{"compound": "TiNbC", "space_group": "P3m1, trigonal", "system": "1 + 1 superlattice", "method": "MS-B86bl", "density of states within about 0.4 eV of the Fermi level [states/eV per atom]": 0.769}
{"compound": "Ir2SiGeP2", "space_group": "Pm, monoclinic", "system": "2 + 2 superlattice", "method": "PET-OMAD-S (machine-learned potential)", "formation energy [eV/atom]": -0.6}
{"compound": "LaAuInGa2", "space_group": "Imm2, orthorhombic", "method": "DFT-PBEsol", "volume [Å³/atom]": 22}
{"compound": "TiRhNi4", "space_group": "F-43m, cubic", "method": "PET-OMat-S (machine-learned potential)", "formation energy [eV/atom]": -0.3}
{"compound": "ZrCuSi", "space_group": "Pnma, orthorhombic", "method": "DFT-r2SCAN", "density of states within about 0.4 eV of the Fermi level [states/eV per atom]": 0.413}
{"compound": "Sr3CaCuAgSb2", "space_group": "Pmm2", "system": "1 + 1 superlattice", "method": "WC", "remark": "doubtful: it includes the strain energy of another functional's geometry", "formation energy [eV/atom]": -0.6}
{"compound": "Fr2ZnCdAs2", "space_group": "P-6m2", "system": "1 + 1 superlattice", "method": "DFT-r2SCAN", "shear modulus (Hill average) [GPa]": 16.87, "Young's modulus (Hill average) [GPa]": 42.47, "elastic constant C11 [GPa]": 69.50, "elastic constant C12 [GPa]": 29.58, "elastic constant C13 [GPa]": 8.36, "elastic constant C33 [GPa]": 45.37}
{"compound": "Fe4Ni2AlGa", "space_group": "P-4m2, tetragonal", "system": "1 + 1 superlattice", "method": "DFT (LDA)", "net magnetic moment [μB/atom]": 1.1}
{"compound": "LaCl2I", "space_group": "P2_1/m, monoclinic", "method": "DFT-HSE06", "volume [Å³/atom]": 31}
{"compound": "3R-NbSe2", "space_group": "R3m", "method": "PBEsol+DMFT", "calculated band gap [eV]": 0.0, "experimental value": "NbSe2 (trigonal prismatic polymorph): band gap = 0 eV (a metal, no gap)"}
{"compound": "Cs2Au2TeSe", "space_group": "Amm2, orthorhombic", "system": "1 + 1 superlattice", "method": "mTASK", "hole mass (harmonic mean over directions) [m_e]": 0.984}
{"compound": "Zn2SnGeAs4", "space_group": "I-4, tetragonal", "system": "1 + 1 superlattice", "method": "DFT-PBEsol", "remark": "doubtful: a label or description may not fit the structure that was computed", "volume [Å³/atom]": 24}
{"compound": "Pt2Ge2TeSe", "space_group": "P2_1, monoclinic", "system": "2 + 2 superlattice", "method": "DFT-r2SCAN", "remark": "doubtful: the gap is so narrow that the bands may be inverted", "mean electron effective mass [m_e]": 0.25}
{"compound": "Mg2La3Sn", "space_group": "Cmmm, orthorhombic", "method": "DFT-PBEsol", "volume [Å³/atom]": 30}
{"compound": "Cu3AsS4", "space_group": "P-43m, cubic", "method": "DFT-r2SCAN", "density of states within about 0.4 eV of the Fermi level [states/eV per atom]": 0.335}
{"compound": "LiNaTaNbSe6", "space_group": "Cm, monoclinic", "system": "1 + 1 superlattice", "method": "PET-OMat-S (machine-learned potential)", "highest zone-centre vibration of the computed cell [cm⁻¹]": 333.8}
{"compound": "In2SeS", "system": "two-dimensional crystal, two layers, parallel, S over Se", "method": "r2SCAN+D3(BJ)", "lattice constant a [Å]": 3.936, "mean distance to the nearest neighbour [Å]": 2.583, "height between the outermost atoms [Å]": 14.29, "spacing of the two layers' centres [Å]": 9.050}
{"compound": "VSnO4", "space_group": "P-421m", "system": "2 + 2 superlattice", "method": "DFT-r2SCAN", "density [g/cm³]": 5.932, "mean distance to the nearest neighbour [Å]": 1.927, "lattice constant a [Å]": 4.590, "lattice constant c [Å]": 6.208, "mean distance from Sn to its 6 nearest neighbours [Å]": 2.057, "mean distance from V to its 6 nearest neighbours [Å]": 1.941}
{"compound": "LiCuAl2Se2S2", "space_group": "C2, monoclinic", "system": "1 + 1 superlattice", "method": "DFT-r2SCAN", "remark": "doubtful", "hole mass (harmonic mean over directions) [m_e]": 1.334}
{"compound": "PtNi4", "space_group": "I4/m, tetragonal", "method": "DFT-r2SCAN", "reflectance at 589 nm [%]": 69.61, "refractive index at 589 nm": 2.476, "extinction coefficient at 589 nm": 4.529, "refractive index at 193 nm": 1.388, "extinction coefficient at 193 nm": 1.751}
{"compound": "L12 Ni3Ge", "method": "LAK", "density of states within about 0.4 eV of the Fermi level [states/eV per atom]": 0.702}
{"compound": "BaCdSb2", "space_group": "P4/nmm", "method": "SG4", "volume [Å³/atom]": 30}
{"compound": "Sc3PS2", "space_group": "Immm, orthorhombic", "method": "PET-OMat-S (machine-learned potential)", "shear modulus (Hill average) [GPa]": 57.59, "Young's modulus (Hill average) [GPa]": 143.8, "highest zone-centre vibration of the computed cell [cm⁻¹]": 348.6, "Poisson's ratio (Hill average)": 0.248, "longitudinal speed of sound in a polycrystal [km/s]": 7.006, "transverse speed of sound in a polycrystal [km/s]": 4.055}
{"compound": "LaNiSiN", "space_group": "P4/nmm, tetragonal", "method": "SevenNet-0 (machine-learned potential)", "volume [Å³/atom]": 15}
{"compound": "BSe", "system": "two-dimensional crystal, two layers, parallel, Se over B", "method": "rVV10", "binding energy of the two layers [J/m²]": 0.341}
{"compound": "KNaCu2Se2", "space_group": "P-3m1, trigonal", "method": "optB88-vdW", "shear modulus (Hill average) [GPa]": 23.38, "Young's modulus (Hill average) [GPa]": 58.96, "elastic constant C11 [GPa]": 107.5, "elastic constant C12 [GPa]": 43.28, "elastic constant C13 [GPa]": 18.44, "elastic constant C33 [GPa]": 43.14}
{"compound": "Ca2Pt2Zn", "space_group": "Immm, orthorhombic", "method": "DFT-PBEsol", "formation energy [eV/atom]": -0.8}
{"compound": "Sc3Pt2", "space_group": "P-3m1, trigonal", "method": "OFR2", "remark": "doubtful: it includes the strain energy of another functional's geometry", "formation energy [eV/atom]": -1.1}
{"compound": "Nb5RuSiGe", "space_group": "P-4m2, tetragonal", "system": "2 + 2 superlattice", "method": "MACE-MPA-0 (machine-learned potential)", "volume [Å³/atom]": 16}
{"compound": "LaYZn2As2O2", "space_group": "P4mm", "system": "1 + 1 superlattice", "method": "r2SCAN+rVV10", "hole mass (harmonic mean over directions) [m_e]": 0.349, "median energy of the optical transitions [eV]": 4.426}
{"compound": "TaPt2Ni", "space_group": "I4/mmm, tetragonal", "method": "BEEF-vdW", "formation energy [eV/atom]": -0.6}
{"compound": "ScCo2Ga2", "space_group": "I4/mmm", "method": "revTPSS", "remark": "doubtful: it includes the strain energy of another functional's geometry", "formation energy [eV/atom]": -0.3}